Ga5AlP3Sb3 (Pmm2), neutral antisite P on the Ga sublattice (PGa) (site 1 of 5), 24-atom cell, chemical potentials of the pure elements | r²SCAN | defect formation energy 2.16 eV
Fe3Ni8 (C2/m) | EAM (force field) | volume 10.5 Å³/atom
D03 Fe3Ge, (110) surface, t_film = 6.0 Å | MGGAC | net moment 2.05 μB/atom
PtS2 (R-3m), sheet, 2 layers | rev-vdW-DF2 | hole mass (harmonic mean over directions) 0.866 m_e
U3Pd2PtIn3 (P-6) | HSE06 | calculated band gap 0.00 eV
PdNi4AlP (P4/mmm), substitutional Ga on the Al site (GaAl), site fraction 1/4 | rMS-RPBEl (remark: doubtful: it includes the strain energy of another functional's geometry) | substitution energy 0.67 eV
W5Ag2 (C2/m), (100) surface, 9.2 Å film | r2SCAN+SOC (remark: doubtful: it includes the strain energy of another functional's geometry) | surface energy 1.56 J/m2
LiAgCuTaTe4 (P222) | evGW@r2SCAN | calculated band gap 2.13 eV
PtCu2 (P-3m1), (11-20) surface, 5.3 Å film | PBEsol | surface energy 2.08 J/m2
Zr5Sn3C (P63/mcm), neutral Zr monovacancy (VZr) (17-fold site), 36-atom cell, chemical potentials of the pure elements | LDA (remark: doubtful: it includes the strain energy of another functional's geometry) | defect formation energy 4.35 eV
CuIrS2 (R-3m), (11-20) surface, t_film = 7.1 Å | PBEsol | surface energy 1.03 J/m2
HfNbSn (I4/mmm), (001) surface, t_film = 15.2 Å | r²SCAN | surface energy 1.19 J/m2
Ni3Sb2As2 (P21/c), (010) surface, 15.9 Å film | BEEF-vdW (remark: doubtful: it includes the strain energy of another functional's geometry) | surface energy 0.78 J/m2
SrLaCuSe3 (P21/m), (010) surface, t_film = 10.3 Å | HISS+SOC | calculated band gap 2.29 eV
BiSb5Se6Te3 (Cm) | r2SCAN+D3(BJ) | volume 29.2 Å³/atom
CoPd (R-3m), (10-11) surface, t_film = 9.1 Å | HSE12s | work function 4.50 eV
Ag3Au5Sn8 (C2/m) | rMS-RPBEl | calculated band gap 0.00 eV
stibnite (Sb2S3), substitutional Si on the Sb site (SiSb) (3-fold site), site fraction 1/16 | r2SCAN+D3(BJ) | substitution energy 0.45 eV
Zr2Co2Sn (Cmmm), (100) surface, 7.7 Å film | WC | density of states within about 0.2 eV of the Fermi level 0.790 states/eV per atom
V4GeSiN2 (P-6m2), neutral He interstitial defect (He_i), 32-atom cell, chemical potentials of the pure elements | r2SCAN+SOC (remark: doubtful: it includes the strain energy of another functional's geometry) | defect formation energy 4.67 eV
SrPd2GaSi (P4/nmm), (100) surface, 4.3 Å film | LDA | density of states within about 0.2 eV of the Fermi level 0.440 states/eV per atom
HfPt4Se10 (P-3m1), neutral Se interstitial (Se_i), cell size N_atoms = 45 | SOGGA | density of states within about 0.4 eV of the Fermi level 0.239 states/eV per atom
Ti3CAs (Cmcm) | PBEsol+DMFT | calculated band gap 0.00 eV
Mg4Pd3Au (R-3m) | r2SCAN+D3(BJ)-ATM | volume 15.9 Å³/atom